Simulation summary

We ran r2SCAN+rVV10 on an N atom (in C6H14N; bonded to 2 C, and to 2 Co of the surface) of the adsorbed product of the step SiH3(NiPr2) → SiH3* + NiPr2* on pristine Co(0001) (adsorbate coverage of 1.19 per nm²) (remark: the product may have lower forms) and found that its bond length N-C is 1.49 Å, its bond length N-Co (to the surface) is 2.03 Å and its height above the adsorbate-free surface's top heavy atom is 1.8 Å.

When Si on Al's site in θ-Al2O3 (space group C2/m) (on the Al site with 4 O neighbours at a mean 1.77 Å, net spin 0 μB at charge +1 and 1 μB at charge 0) is calculated with DD-r2SCAN (remark: one charge is never the lowest (negative U); such values missed their lab check), the relaxation energy (charge +1, from the geometry of charge 0) is 2.84 eV, the Huang Rhys factor (charge +1, from the geometry of charge 0) is 44, the effective phonon energy (charge +1, along the +1/0 configuration coordinate) is 61 meV, the effective phonon energy (charge 0, along the +1/0 configuration coordinate) is 66 meV and the emission width at 0 K (hole capture at charge 0) is 1.02 eV.

When an ordered monolayer of C6H6O (R-OH → RO* + H*, R = phenyl, H* on a surface anion) on clean anatase TiO2(101) surface is calculated with optB88-vdW on rev-vdW-DF2 geometries (remark: not checked against measurements; a small difference, which magnifies errors), the reaction energy per added molecule (on going from 2.58 to 3.45 per nm², negative if favourable) is -1.6 eV and the reaction energy per added molecule (on going from 3.45 to 5.17 per nm², negative if favourable) is -0.8 eV.

When an N atom (in C16H40N4Ta; bonded to H, 2 C and Ta; donating an H bond to O) of reacted Ta(NtBu)(NEt2)3 (turned into C16H40N4Ta (with H from the slab, on O)) on hydroxylated m-HfO2(-111) with terminal and bridging OH coverages of 2.3 and 2.3 nm⁻² (adsorbate coverage of 0.57 per nm²) is calculated with PBEsol ΔSCF on r2SCAN+rVV10 geometries (remark: not checked against measurements; other products may be lower), the core-level N 1s binding-energy shift (relative to N bonded to 2 C and Ta in gaseous Ta(NtBu)(NEt2)3) is 1.48 eV.

We ran r2SCAN + Kubo-Greenwood on PBEsol geometries on randomly placed Ge atoms on Al sites in Al (space group Fm-3m) (5.8 per 100 lattice sites, atoms at rest, averaged over directions) and found that its residual resistivity is 4.2 μΩ cm and its residual resistivity per defect concentration is 0.73 μΩ cm per % of sites.

When Sn-doped BAs (F-43m, 5.7×10²⁰ cm⁻³, 1.56% of B sites substituted) (periodic dopants in charge state q = 0, undoped lattice parameters from r2SCAN, w/o SOC) is calculated with HSE06 on r2SCAN geometries (remark: not checked against measurements), the Fermi level above the conduction band edge (undoped host with as many electrons in rigid bands) is 0.205 eV and the density of states at the Fermi level (undoped host with as many electrons in rigid bands) is 4.5e+21 per eV per cm³.

When an O atom (bonded to 1 In and 3 Ga at 1.97 to 2.16 Å) in amorphous oxide of In and Ga in the atomic ratio 1:1 (melt-quench model no. 5, without defects) is calculated with r2SCAN with semicore states (remark: such values missed their lab check; a learned potential made the glass), the quadrupole coupling C_Q of ¹⁷O is 1.72 MHz.

We ran RPBE//rev-vdW-DF2 on the reaction Ru(Me-amd)2(CO)2* → Ru(Me-amd)(CO)2* + Me-amd* on Ru(10-15) precovered with 5.9 CH3 per nm² (1.69 nm² cell, Me-amd: N,N'-dimethylacetamidinate) (remark: the layer rearranges into a higher form than its reference, and a lower one may exist; the search may have missed a lower arrangement of the layer; the reactant is unbound in this method, so this means little; the top lies below the separated reactants or products) and found that its activation barrier from the adsorbed reactant is -0.05 eV.

When a Ga atom (bonded to 4 O; 3.48 Å from the defect) at an O vacancy with one H 4.0 Å away (charge -1; as H on metal; the missing O was bonded to 2 In and 1 Ga; the metals nearest to the vacant site are Zn at 1.7 Å, In at 2.0 Å, In at 2.5 Å, Zn at 3.0 Å and Ga at 3.5 Å) in a-InGaZnO4 cooled at a rate of 270 × 10¹² K/s is calculated with r²SCAN (remark: such values missed their lab check; a learned potential made the glass; it may ionize in a larger cell; metals trap two of the electrons, and in HSE06 such forms are almost never as stable as charge +1), the quadrupole coupling C_Q of ⁷¹Ga is 19.4 MHz and the field-gradient asymmetry η is 0.74.

When an H atom (of a hydroxyl; nearest O at 0.983 and 1.97 Å; its O has In at 2.25 Å (which has 6 O), In at 2.29 Å (6 O), In at 2.30 Å (6 O)) at interstitial H (charge +1; as a hydroxyl; nearest metals Zn at 2.4 Å, In at 2.5 Å, In at 2.6 Å, In at 2.7 Å and Zn at 2.8 Å) in amorphous oxide of In and Zn in the atomic ratio 2:1 is calculated with HSE06 on r2SCAN geometries (remark: such values missed their lab check, which had only other elements; a learned potential made the glass), the quadrupole coupling C_Q of ²H is 0.244 MHz and the field-gradient asymmetry η is 0.08.

When C on N's site in BN (space group F-43m) (net spin 1 μB at charge 0 and 0 μB at charge -1) is calculated with HISS + one-dimensional multiphonon theory with HSE06 coupling (remark: from an extrapolated curve; near or past the s-wave limit, so it only shows fast capture; such values missed their lab check badly, and real capture can be far faster), the direct multiphonon capture cross-section at 300 K (hole capture at charge -1) is 3.8e-13 cm².

We ran harmonic transition-state theory on optB88-vdW//rev-vdW-DF2 on the bond-breaking step CH3CH2OH* → CH3CH2O* + H* on oxygen-precovered molybdenum (110), 10.7 O nm⁻² (simulation cell of 1.12 nm² in the surface plane) (remark: the same calculation in rev-vdW-DF2 missed its lab check on clean surfaces' barriers; the layer rearranges into a lower form than its reference; the layer has a lower arrangement that the search missed) and found that its log10 of the backward rate constant in s⁻¹ (300 °C, per site at unit coverages) is -2.5.

When an O atom (neighbours Ga at 1.81 Å (which has 4 O), In at 2.10 Å (5 O), In at 2.16 Å (6 O)) in amorphous In-Ga-Zn-O (In:Ga:Zn = 5:1:3) (defect-free quenched configuration #5, spectral broadening 1 eV, measured ZnO peak used as the energy calibration standard) is calculated with r2SCAN with half a core hole (remark: not checked against measurements; a learned potential made the glass), the peak cross-section of the O K-edge absorption (1st of 3 peaks) is 0.90 Mb, the peak cross-section of the O K-edge absorption (2nd of 3 peaks) is 0.97 Mb and the peak cross-section of the O K-edge absorption (3rd of 3 peaks) is 0.51 Mb.

When a scandium atom occupying a lanthanum lattice site in A-La2O3 (total magnetization (μB): 1 for q = +1, 0 for q = 0) is calculated with r²SCAN (remark: one charge would lose its carrier to a band; the host also self-traps holes; from an extrapolated curve; such barriers missed their lab check, and real ones can be far lower), the classical capture barrier from the configuration-coordinate curves (hole capture at charge 0) is 0.15 eV and the Marcus capture barrier (hole capture at charge 0) is 0.17 eV.

When an O atom (bonded to 1 In and 2 Ga; 2.57 Å from the defect) at an O vacancy holding one H (charge -1; as H on metal; the missing O was bonded to 3 Ga; nearest metals Ga at 1.9 Å, Ga at 2.2 Å, Ga at 2.5 Å, Ga at 2.5 Å and Ga at 2.9 Å) in amorphous oxide of In and Ga in the atomic ratio 1:2 is calculated with r²SCAN (remark: not checked against measurements; a learned potential made the glass; metals trap two of the electrons, and in HSE06 such forms are almost never as stable as charge +1; includes a lasting rearrangement of the glass; without the cell's charged background, about 0.2 eV higher per unit of positive charge; with the core hole its sign may differ), the initial-state O 1s binding-energy shift (relative to its element's mean in the defect-free film) is -0.02 eV and the initial-state O 1s binding-energy shift (relative to the same atom without the defect) is 0.38 eV.

We ran optB88-vdW//rev-vdW-DF2 on the formation of C5H5* and SiCl2* from cyclo[CH(SiCl2)CHCHCHCH]* on silicon-terminated HfSi(210) (axis convention b < c < a) (remark: not checked against measurements) and found that its reaction energy (each species adsorbed separately) is -0.37 eV.

When interstitial B at the Σ3 (111)[1-10] symmetric tilt grain boundary in fluorite NiSi2 (one solute atom per 0.88 nm²) is calculated with GGA-PBEsol (remark: not checked against measurements; on the faces it's nearly two separate defects), the Rice-Wang change in the work of separation per solute atom (negative if embrittling) (solute at its most stable site on either fracture surface) is 1.24 eV.

We ran HSE on the phosphorus-oxygen pair (P_Ge–O_i) in zincblende SiGe (an ordered alloy, charge 0, spin 1/2, about Cs symmetry, nucleus: Si with 4 Ge at 2.40 to 2.41 Å, 5.98 Å from the atom with the most spin, mean of 2 alike) (remark: this charge is never the stable one; probably depends on the cell's size; sensitive to the k-mesh; the isotropic part lacks core polarization) and found that its principal ²⁹Si hyperfine value (smallest in size) is -27.2 MHz, its principal ²⁹Si hyperfine value (middle in size) is -28.6 MHz and its principal ²⁹Si hyperfine value (largest in size) is -31.4 MHz.

When a Zn atom (bonded to 4 O; 3.64 Å from the defect) at an O vacancy holding two H (charge 0; as two H on metals; the missing O was bonded to 2 In and 2 Zn; nearest metals In at 2.1 Å, Zn at 2.2 Å, Zn at 2.4 Å, In at 2.8 Å and Zn at 3.0 Å) in amorphous oxide of In and Zn in the atomic ratio 1:2 is calculated with r²SCAN (remark: such values missed their lab check; a learned potential made the glass; includes a lasting rearrangement of the glass; the sign means little, as η is near 1), the quadrupole coupling C_Q of ⁶⁷Zn is 12.1 MHz and the field-gradient asymmetry η is 0.99.

When the reaction Zr(NMe2)* + 3 F* → Zr vacancy + ZrF3(NMe2)(g) at a top Zr atom (originally bonded to 6 F) on ZrF4 (amorphous) (lateral cell area of 1.39 nm²) is calculated with r2SCAN+rVV10 (remark: not checked against measurements; one site of one small amorphous model), the desorption energy of the etch product is 3.36 eV.

When NH2O⁻ etching of the Si–As bond of SiH2(OH)–AsH2 in water, a cluster representation of arsenic-doped silicon (with 3 extra explicit water molecules and 1 M etchant, via an associative route) is calculated with r2SCAN-D4/SMD//B3LYP-D4 (remark: this method missed its lab check; in ωB97M-V/SMD it lies below a neighboring minimum, so is no barrier from that side), the Gibbs energy of the second transition state relative to the separated reactants (Si-As breaks, 25 °C) is -5.5 kJ/mol.

When a 3-atom Ni cluster on α-cristobalite SiO2(101) with 2.4 OSiMe3 and 2.4 OH per nm² (lowest form found, unreacted with the surface) is calculated with r2SCAN+rVV10 (remark: this method missed its lab check; may include a change of the surface itself; an atom lies within the surface; rests on an intact structure that is metastable against reacting with the surface), the binding energy per atom against isolated adatoms (positive if bound) is 0.81 eV and the energy to detach one atom as an isolated adatom is 1.75 eV.

We ran HISS on H-decorated O vacancy near the interface of amorphous La2O3 on amorphous SiO2 (in the amorphous La2O3, 3.1 Å away from interface 1) (remark: one site in one model; a lower structure may be missing; the passivant doesn't stay bonded at the defect; includes a wider rearrangement of the stack; not checked against measurements) and found that its passivation reaction energy (negative if exothermic) exchanging atoms with H2 molecules (Fermi level at mid-gap of amorphous La2O3) is -1.33 eV.

When the ligand exchange [VO2(H3PO4)(H2O)3]⁺ + H3PO4 → [VO(H2PO4)(H3PO4)(OH)(H2O)2]⁺ + H2O in water (ligand, in any protonation state: phosphate) is calculated with PBE0-D3(BJ)/SMD//B3LYP-D4 with 12 explicit outer waters (remark: not checked against measurements, and ωB97M-V/SMD's mean absolute error on binding constants is 2.5 log units; a species often fell apart among outer waters), the log10 of the equilibrium constant at 25 °C is -0.2.

We ran LAK on r2SCAN geometries on the P63mc phase of GaN incorporating 1.2×10²¹ Cl atoms per cm³ in place of 2.78% of its N atoms (periodic dopants in charge state q = 0, undoped lattice parameters from r2SCAN, w/o SOC) (remark: not checked against measurements) and found that its Fermi level above the conduction band edge (undoped host with as many electrons in rigid bands) is 1.765 eV and its density of states at the Fermi level (undoped host with as many electrons in rigid bands) is 3.3e+21 per eV per cm³.

When random substitution of carbon by fluorine in WC (space group P-6m2) (6% of C sites, equivalent to 2.9 per 100 total lattice sites, no thermal vibrations, isotropic average) is calculated with PBEsol + Kubo-Greenwood (remark: over 15% unsure, as the sampled cells differ; the extrapolation to zero broadening is over 20% unsure), the residual resistivity is 41.1 μΩ cm and the residual resistivity per defect concentration is 14 μΩ cm per % of sites.

We ran HISS + one-dimensional multiphonon theory with HSE06 coupling on Pt on Si's site next to interstitial F in diamond cubic Si (space group Fd-3m) (net spin 1 μB at charge 0 and 0 μB at charge -1, in a metastable form at charge -1) (remark: such values missed their lab check badly, and real capture can be far faster) and found that its direct multiphonon capture cross-section at 300 K (electron capture at charge 0) is 1.1e-15 cm².

When strontium- and hafnium-codoped wurtzite AlN, with 12.5% and 12.5% of cation sites occupied, respectively (fully relaxed, single Al36Sr6Hf6N48 SQS) is calculated with DFT-LDA (remark: the same calculation in r2SCAN+rVV10 missed its lab check), the electromechanical coupling kt² is 7.9 %.

When a boron atom occupying a phosphorus lattice site in InP (net charge -2 e) is calculated with HSE06 (partly with r2SCAN force constants) + T-matrix (remark: not checked against measurements; the defect's scattering is probably a little low; a charged defect's resonance can depend on the cell's size), the lowest resonant phonon-scattering frequency (sharp or broad, from the scattering phase shifts) is 3.0 THz.

We ran r2SCAN-D4/SMD//B3LYP-D4 on F⁻ cleavage of the Si-O bond in Si(CH2OH)(OH)2-OSiH3, a cluster model of a low-k film or silane monolayer, in aqueous solution (with 3 extra explicit water molecules and 1 M etchant, via an associative route) (remark: this method missed its lab check) and found that its Gibbs energy of the reactant complex relative to the separated reactants (25 °C) is 2.6 kJ/mol, its Gibbs energy of the first transition state relative to the separated reactants (Si-F forms, 25 °C) is 24.7 kJ/mol, its Gibbs energy of the intermediate relative to the separated reactants (adduct, 25 °C) is 14.1 kJ/mol, its Gibbs energy of the second transition state relative to the separated reactants (Si-O breaks, 25 °C) is 43.2 kJ/mol and its Gibbs energy of the product complex relative to the separated reactants (25 °C) is 13.9 kJ/mol.

We ran harmonic transition-state theory on optB88-vdW//rev-vdW-DF2 on the reaction CHCHCCHCH* + O* → CHCHCCHC* + OH* on Ir(100) (remark: the same calculation in rev-vdW-DF2 missed its lab check on barriers) and found that its log10 of the backward rate constant in s⁻¹ (300 °C, per site at unit coverages) is 11.3.

We ran LAK on r2SCAN geometries on an O atom (bonded to 2 Ga and 1 Zn at 1.80 to 1.99 Å) in amorphous oxide of Ga and Zn in the atomic ratio 2:1 (melt-quench model no. 6, without defects) (remark: such values missed their lab check; a learned potential made the glass) and found that its quadrupole coupling C_Q of ¹⁷O is 4.42 MHz.